DFT results

InP/In0.5625Ga0.4375As on InP(001)
functional: HSE06 + spin-orbit coupling
CBM of the second layer relative to the first layer: -0.329 eV
VBM of the first layer relative to the second layer: -0.454 eV
calculated bandgap of the first layer: 1.384 eV
calculated bandgap of the second layer: 0.601 eV

amorphous Ga$_{0.7}$Y$_{0.3}$O$_{1.5}$/4H-SiC insulator-semiconductor interface
functional: r²SCAN with hybrid band edges
remark: a learned potential made the glass; this method failed a lab check: barrier for electrons
CBM of the insulator relative to the semiconductor: -0.237 eV

gallium phosphide (110) (F$\bar{4}$3m) on a copper gallium diselenide (110) (I$\bar{4}$2d) substrate
functional: r²SCAN+rVV10 with HSE06 band edges
VBM of the film relative to the substrate: -0.19 eV

monolayer antimonene on 1T-TaS2
functional: r²SCAN+rVV10 with HSE06 band edges
remark: this method failed a lab check: a barrier's change between two contacts, against spectra
electron Schottky barrier: 1.319 eV
hole Schottky barrier: 0.15 eV

Pd3Mn on amorphous Al2O3
functional: r²SCAN with HSE06 band edges
remark: a learned potential made the glass; doubtful
hole Schottky barrier: 3.506 eV

nickel disilicide (110) (Fm$\bar{3}$m) contact to cesium germanium iodide (11$\bar{2}$0) (R3m)
functional: r²SCAN+rVV10 with HSE06 band edges
remark: this method failed a lab check: a barrier's change between two metals on one substrate
electron Schottky barrier: 0.38 eV
hole Schottky barrier: 0.69 eV

As substituting for Ge or Si at the interface of Ge grown on Si$_{0.25}$Ge$_{0.75}$(001), sheet concentration of 1.59×10¹⁴ atoms/cm²
functional: hybrid DFT (HSE06)
remark: the alloy is an ordered stand-in
site energy when replacing germanium in the interior of Si$_{0.25}$Ge$_{0.75}$, with the main interface site taken as zero: 0.01 eV
solute energy measured from the principal interface site (substitutional for Ge, third Si$_{0.25}$Ge$_{0.75}$ atomic plane): 0.00 eV
energy difference ΔE (Ge site in the 2nd Si$_{0.25}$Ge$_{0.75}$ atomic plane minus main interfacial site): 0.00 eV
energy with respect to the main interfacial site when replacing Ge in the germanium interior: 0.04 eV

zirconium(10$\bar{1}$0) (P6$_3$/mmc) covered by zirconium dodecaboride (100) (Fm$\bar{3}$m)
functional: r²SCAN+rVV10
ideal work of separation (W$_{sep}$): 5.17 J m-2
shortest interfacial contact distance: 2.20 Å
Φ(film) − Φ(substrate): 1.09 eV